Simulation summary

| formula | space group | system | theory | result |
|---|---|---|---|---|
| AgTlSe | Pnma | -2.4% biaxial strain in the (010) plane | DFT-PBEsol | theoretical electronic band gap 0.2 eV |
| tetragonal Hf1 N1 Nb2 | No. 129 | +1% isotropic strain within the (001) plane | DFT-PBEsol | mean atomic volume 15 Å³/atom |